DFT results

According to r²SCAN, interstitial Be in TaW (space group Fd-3m) has a change in cell volume induced by one extra beryllium atom of 12.0 Å^3 and a difference in total cell magnetic moment (with minus without one interstitial Be atom) of 0.00 μB.